[r²SCAN] Na₂MoF₆ (sodium molybdenum fluoride) [#162]: D(E) averaged from about 0.4 eV below to about 0.4 eV above EF = 0.463 states/eV per atom, spin polarisation in the vicinity of the Fermi level = 100 %, maximum spin magnetic moment on a single atom = 1.754 μ_B
[r2SCAN+SOC] ordered Ta₁.₅Nb₁.₅Mo [#166]: D(E) averaged from about 0.4 eV below to about 0.4 eV above EF = 1.091 states/eV per atom, excess enthalpy over a mechanical mixture of Im-3m Ta₃Mo₅ and Im-3m Ta₃Nb₅ = 21.83 meV per atom
[r2SCAN+SOC] Li₂Ta₃N₅ (lithium tantalum nitride) [#12], Nb-on-Ta substitution (site 2 of 3), 5.56% Nb-doped: D(E) averaged from about 0.4 eV below to about 0.4 eV above EF = 0.133 states/eV per atom
[MS0] PtCu₂Zn₃ intermetallic [#164], Hg-on-Zn substitution (next to 7 Cu, 1 Pt and 6 Zn), substituted fraction x = 1/18: D(E) averaged from about 0.4 eV below to about 0.4 eV above EF = 0.287 states/eV per atom
[rSCAN] C15 YbIr₂, neutral missing Ir atom, 24 atoms per supercell: D(E) averaged from about 0.4 eV below to about 0.4 eV above EF = 0.799 states/eV per atom
[HSE] Ti₂V₂W₃ intermetallic [#166], neutral missing Ti atom, 28 atoms per supercell: D(E) averaged from about 0.4 eV below to about 0.4 eV above EF = 0.888 states/eV per atom
[GGA-PBEsol] Cu2Cr3SbSe8 [R-3m], neutral Cr-on-Cu antisite, 28-atom cell: D(E) averaged from about 0.4 eV below to about 0.4 eV above EF = 0.311 states/eV per atom, spin polarisation in the vicinity of the Fermi level = 54.64 %, net μ_spin per cell = 19.65 μ_B, maximum spin magnetic moment on a single atom = 3.100 μ_B
[r2SCAN+rVV10] Ta₈V₈Fe₅Co₃ intermetallic [#89]: D(E) averaged from about 0.4 eV below to about 0.4 eV above EF = 1.130 states/eV per atom, excess enthalpy over a mechanical mixture of P4/nbm TaVCo and P4/nbm TaVFe = -1.075 meV per atom
[r²SCAN] Ba₂Ti₂O₅ (barium titanium oxide) [#123], neutral Ba-on-Ti antisite, 36 atoms per supercell: D(E) averaged from about 0.4 eV below to about 0.4 eV above EF = 0.323 states/eV per atom
[HSE] Ta₃WCo₈ intermetallic [#156], Nb-on-Ta substitution (next to 12 Co, 1 Ta and 3 W), substituted fraction x = 1/9: D(E) averaged from about 0.4 eV below to about 0.4 eV above EF = 0.700 states/eV per atom
[HISS] Fe₂Co₃Pd₃ intermetallic [#156]: D(E) averaged from about 0.4 eV below to about 0.4 eV above EF = 0.289 states/eV per atom, spin polarisation in the vicinity of the Fermi level = -31.37 %, maximum spin magnetic moment on a single atom = 3.486 μ_B
[r2SCAN+D3(BJ)-ATM+SOC] HfTi₂TaN₄ (hafnium titanium tantalum nitride) [#156], Nb-on-Ta substitution (site 2 of 2), 16.7% Nb-doped: D(E) averaged from about 0.4 eV below to about 0.4 eV above EF = 0.365 states/eV per atom
[GGA-PBEsol] Nb3Cr3C [Fd-3m], Ti substituting for Nb, 1 in 12 (remark: doubtful: the average over energy may be far from the value at the Fermi level itself, and can even change the other way): D(E) averaged from about 0.4 eV below to about 0.4 eV above EF = 0.782 states/eV per atom
[HSE] LaNi₂SbN [#63]: D(E) averaged from about 0.4 eV below to about 0.4 eV above EF = 0.398 states/eV per atom
[r²SCAN] V₇Ge (vanadium germanide) [#200], Sn-on-Ge substitution, substituted fraction x = 1/4: D(E) averaged from about 0.4 eV below to about 0.4 eV above EF = 0.999 states/eV per atom
[v2-sregTM] YPt₂Pd intermetallic [#123]: D(E) averaged from about 0.4 eV below to about 0.4 eV above EF = 0.668 states/eV per atom